Simulation summary

## bare Si(100), with buckled dimers (p(2×2)), Si atom (in CH3Cl2Si; bonded to C and 2 Cl, and to Si of the surface) of reacted SiMeCl3 (split into CH3Cl2Si (on Si) and Cl (on Si)), coverage 0.85 per nm²
HSE06 ΔSCF on r2SCAN+rVV10 geometries results
remark: its lab check passed, but had no case like this; other products may be lower
EB(Si 2p3/2) (adsorbate-free surface E_vac = 0, calibrated to one experimental line): 106.69 eV
EB(Si 2p3/2) − EB(substrate Si 2p3/2): 2.40 eV